Simulation summary

Compound; Symmetry; System; experiment; Method; Result
cesium orthoborate; P6_3/m; -; -; MACE-MPA-0 (machine-learned potential); ΔHf -2.01 eV atom⁻¹
SnHfO4; Pmmm; -; -; LDA; cell volume per atom 12.1 Å3/atom
Hf4ZnGaN2; P-6m2; -; -; PBEsol; "cell parameter a 3.195 Å; c-axis lattice parameter 13.73 Å; ρ_calc 12.00 g/cm3; mean nearest-neighbour distance 2.382 Å"
barium aluminum tantalate; Fm-3m; at 10 GPa; -; PBEsol; "lowest zone-center optical phonon frequency (negative if imaginary) 147.1 cm⁻¹; mean phonon thermal conductivity κph at a temperature of 300 K 13.96 W/m-K; mean κ_lat of the monoisotopic crystal at T = 300 K 14.04 W/m-K"
KHO; Cmc2_1; -; -; GW (G0W0 from HSE06); calculated direct band gap 7.226 eV
YCuSrS3; Cmcm; on the lattice of SrCuBiS3; -; HSE06; calculated direct band gap 2.558 eV
AlMnSi; I4/mmm; -; -; optB86b-vdW; ΔHf -0.29 eV atom⁻¹
CuPtAg4; C2/m; -; -; PBEsol; ΔHf 0.04 eV atom⁻¹
2H-chromium disulfide; P6_3/mmc; +5.4% shear strain between [11-20] and [0001]; -; r²SCAN+D3(BJ); lowest zone-center optical phonon frequency (negative if imaginary) 16.47 cm⁻¹
B1 strontium oxide; -; +0.75% uniaxial strain along [001]; unstrained SrO (Fm-3m): refractive index = 1.871 (at 589 nm); HSE06+BSE; "Eb (lowest direct exciton) 0.433 eV; EX (lowest bright state) 4.413 eV; BSE refractive index at 589 nm 2.071"
indium niobate; F-43m; -; -; r²SCAN; ΔHf -2.30 eV atom⁻¹
VNbCN; P-6m2; -; -; HSE06; calculated band gap Eg 0.00 eV